{"formula": "LiMnIrH6", "sg": "F-43m", "case": "(110) surface", "xc": "DFT-r2SCAN", "surface energy σ [J/m²]": 0.49}
{"formula": "LiY2GaO (211) surface", "sg": "P4/mmm, No. 123", "xc": "DFT-r2SCAN", "surface energy σ [J/m²]": 1.35}
{"formula": "ordered FeGa0.25Al0.75 (112) surface", "sg": "Pmmm, No. 47", "xc": "DFT-r2SCAN", "surface energy σ [J/m²]": 1.54}
{"formula": "Y4Al2O (001) surface", "sg": "I4/mmm, No. 139", "xc": "DFT-r2SCAN", "surface energy σ [J/m²]": 0.78}
{"formula": "Fe5Ir7 (010) surface", "sg": "Cmmm, No. 65", "xc": "DFT-r2SCAN", "surface energy σ [J/m²]": 2.82}
{"formula": "Sn2Te3 (0001) surface", "sg": "R-3m, No. 166", "xc": "r2SCAN+rVV10", "surface energy σ [J/m²]": 0.18}
{"formula": "CuBeGaSe3 (13-3) surface", "sg": "Cc, No. 9", "xc": "r2SCAN+rVV10", "surface energy σ [J/m²]": 0.60}
{"formula": "SrNiPdBi2", "sg": "P21/m", "case": "(103) surface, no spin", "xc": "DFT-r2SCAN", "surface energy σ [J/m²]": 0.69}
{"formula": "Cd2Si2Sb3P", "sg": "C2", "case": "(11-1) surface", "xc": "DFT-r2SCAN", "surface energy σ [J/m²]": 0.53}
{"formula": "AgZn2AlS4 (103) surface", "sg": "I-4, No. 82", "xc": "DFT-r2SCAN", "surface energy σ [J/m²]": 0.61}
{"formula": "Ba4P2O (010) surface", "sg": "Cmce, No. 64", "xc": "DFT-r2SCAN", "surface energy σ [J/m²]": 0.46}
{"formula": "Li2SO4·H2O (001) surface", "sg": "P2_1, No. 4", "xc": "DFT-r2SCAN", "surface energy σ [J/m²]": 0.31}
{"formula": "chalcopyrite CdSiAs2 (103) surface", "xc": "r2SCAN+rVV10", "surface energy σ [J/m²]": 0.89}
{"formula": "Sc6Ni2In", "sg": "Immm", "case": "(101) surface, no spin", "xc": "DFT-r2SCAN", "surface energy σ [J/m²]": 1.45}
{"formula": "Li3FeSi2O7 (0001) surface", "sg": "P6_3, No. 173", "xc": "DFT-r2SCAN", "remark": "may be polar", "surface energy σ [J/m²]": 1.22}
{"formula": "Ir3Zn2Si (010) surface", "sg": "Cmmm, No. 65", "xc": "DFT-r2SCAN", "surface energy σ [J/m²]": 1.93}
{"formula": "KSi2N3 (110) surface", "sg": "Cmc2_1, No. 36", "xc": "DFT-r2SCAN", "surface energy σ [J/m²]": 1.11}
{"formula": "Cd2OTe (103) surface", "sg": "I-42d, No. 122", "xc": "r2SCAN+rVV10", "surface energy σ [J/m²]": 0.60}
{"formula": "Hg2CdSe2S", "sg": "Cmc21", "case": "(310) surface", "xc": "r2SCAN+rVV10", "surface energy σ [J/m²]": 0.33}
{"formula": "KI", "sg": "Fm-3m", "case": "(311) surface", "xc": "r2SCAN+rVV10", "surface energy σ [J/m²]": 0.28, "observed": "KI (Fm-3m): surface energy 0.139 J/m² ((001) face, extrapolated to 0 K, cleavage or contact angle)"}
{"formula": "LiHgPS4 (123) surface", "sg": "I-4, No. 82", "xc": "DFT-r2SCAN", "surface energy σ [J/m²]": 0.27}
{"formula": "Li6MgGa2 (10-10) surface", "sg": "R-3m, No. 166", "xc": "DFT-r2SCAN", "surface energy σ [J/m²]": 0.72}
{"formula": "VWO4 (010) surface", "sg": "Pbcn, No. 60", "xc": "DFT-r2SCAN", "surface energy σ [J/m²]": 1.27}
{"formula": "Tl8S3I2 (20-1) surface", "sg": "C2/m, No. 12", "xc": "r2SCAN+rVV10", "surface energy σ [J/m²]": 0.25}